PdLa3 [Cmcm, no. 63], neutral Pd antisite on the La site (PdLa) (15-fold site), 24-site supercell, μ_Pd at the Pd-rich limit by vdW-DF2 (remark: doubtful: it includes the strain energy of another functional's geometry) -> formation energy -0.76 eV
InCu2Pd3(010) [Cmmm, no. 65], 6.2-Å-thick slab by hybrid DFT (HSE06) -> work function 4.58 eV
CaMg2La [Fm-3m], neutral Mg vacancy, 32-atom cell, from the pure elements by MS0 (remark: doubtful: it includes the strain energy of another functional's geometry) -> formation energy 1.08 eV
Rh3ScY2(100) [Cmmm, no. 65], 9.4-Å-thick slab by hybrid DFT (HSE06) (remark: doubtful) -> density of states within about 0.2 eV of the Fermi level 0.479 states/eV per atom
Ca4Sr8Ba(100) [I4/m, no. 87], 14.8-Å-thick slab by DFT (PBEsol) -> density of states within about 0.2 eV of the Fermi level 1.369 states/eV per atom
CdSb2 [P-3m1, no. 164], Pb incorporated on the Sb sublattice (PbSb), substitution level 1/18 by BEEF-vdW -> density of states within about 0.4 eV of the Fermi level 0.439 states/eV per atom
Al3Ni4Hf [P4/mmm, no. 123], neutral Al antisite on the Hf site (AlHf), 32-site supercell by MS0 -> density of states within about 0.4 eV of the Fermi level 0.488 states/eV per atom
Cs5HF4 [I4/m, no. 87], neutral native Cs interstitial (Cs_i), 30-site supercell by r²SCAN-L -> net spin moment of the cell 1 μB, largest spin moment on one atom 0.042 μB
Ga7BIn4P8As4 [Fmm2, no. 42] by DFT (r2SCAN) -> hole mass (harmonic mean over directions) 0.191 m_e, energy of mixing from Ga2InP2As and B2InP2As in the Pmm2 structure 17.62 meV/atom
GaCuLa(10-10) [P-62m, no. 189], 12.2-Å-thick slab by BEEF-vdW -> density of states within about 0.2 eV of the Fermi level 0.778 states/eV per atom
Ta2NiSe6, Bi incorporated on the Se sublattice (BiSe) (site 2 of 3) in a sheet, substitution level 1/18 by DFT (r2SCAN) (remark: doubtful) -> work function 5.05 eV
Mg2Rh6C [Fm-3m], (111) surface, 4.5 Å film by hybrid DFT (HSE06) -> theoretical band gap 0.00 eV
Nb2PdS6 [C2/m, no. 12] by r²SCAN+D3(BJ) -> lattice constant a 11.80 Å, lattice constant b 3.275 Å, lattice constant c 9.949 Å
ZnRuTi2 [P4/mmm, no. 123], Ga incorporated on the Zn sublattice (GaZn), substitution level 1/8 by DFT (PBEsol) -> density of states within about 0.4 eV of the Fermi level 0.563 states/eV per atom
RhPt3 [Pm-3m], Pd substituting for Pt, 16.7% Pd by hybrid DFT (HSE06) -> density of states within about 0.4 eV of the Fermi level 1.165 states/eV per atom
Ga2Ta4C, (100)-oriented slab, ~7 Å thick, indexed on the ordered crystal's axes by DFT (PBEsol) -> work function 4.46 eV
NiPd2Co5 [R3m, no. 160] by DFT (LDA) -> density of states within about 0.4 eV of the Fermi level 1.184 states/eV per atom, spin polarisation near the Fermi level -55.86 %, largest spin moment on one atom 1.697 μB
α-MoMnO4 [C2/m, no. 12] by DFT (PBEsol) (remark: not the ground state) -> formation energy -1.82 eV/atom [experimental value: formation enthalpy -284.8 kcal/mol (298 K, solution calorimetry)]
PtSc, (110)-oriented slab, around 14 angstroms thick, outermost platinum swapped out for nickel by GAM -> work function 3.28 eV
CrVTaC2(11-20) [R3m, no. 160], 8.9-Å-thick slab by DFT (PBEsol) -> work function 4.01 eV
GaV3C2 [P63/mmc, no. 194], neutral Ga-site vacancy (v_Ga), 48-atom supercell, referenced to the pure elements by PET-MAD-S 1.6 (machine-learned potential) -> formation energy 2.70 eV
CuRb2F5 [P4/mmm, no. 123], neutral F-site vacancy (VF) (5-fold site), 32-site supercell by HISS -> theoretical gap between filled and empty levels 2.720 eV, net spin moment of the cell 1 μB, largest spin moment on one atom 1.326 μB
NiCdF4 [Cmmm, no. 65] by PET-OMat-S (machine-learned potential) -> volume 13.7 Å³/atom
Al5NP4 [I-4, no. 82], neutral N antisite on the P site (NP), 30-atom supercell, referenced to the pure elements by PBEsol+D3 (remark: doubtful: it includes the strain energy of another functional's geometry) -> formation energy -0.35 eV
GaAlHgTe2Se2 [P1, no. 1] by hybrid DFT (HSE06) -> theoretical band gap 1.86 eV
KH4MnO2Cl3 [P-1, no. 2], neutral interstitial He (He_i), 44-site supercell by DFT (r2SCAN) -> net spin moment of the cell 20 μB, largest spin moment on one atom 4.402 μB
AlIrRuMo5 [Pmm2, no. 25], neutral Ru antisite on the Ir site (RuIr), 32-atom supercell, referenced to the pure elements by hybrid DFT (HSE06) (remark: doubtful: it includes the strain energy of another functional's geometry) -> formation energy 0.74 eV
Ir4LaSe8 [R-3m, no. 166], Br incorporated on the Se sublattice (BrSe) (site 1 of 2), substitution level 1/16 by TPSS -> density of states within about 0.4 eV of the Fermi level 0.292 states/eV per atom
Zn4Rh2Mg3 [C2/m, no. 12] by PET-OMat-S (machine-learned potential) -> bulk modulus 90 GPa
BiMnO4(110) [I41/amd, no. 141], 10.2-Å-thick slab by SevenNet-0 (machine-learned potential) -> surface energy 0.34 J/m2
BiGa4In(11-20) [P6/mmm, no. 191], 11.8-Å-thick slab by vdW-DF3-opt2 (remark: doubtful) -> density of states within about 0.2 eV of the Fermi level 0.464 states/eV per atom
IrLaCa2(010) [Pnma, no. 62], 9.6-Å-thick slab by HSE12s -> density of states within about 0.2 eV of the Fermi level 0.744 states/eV per atom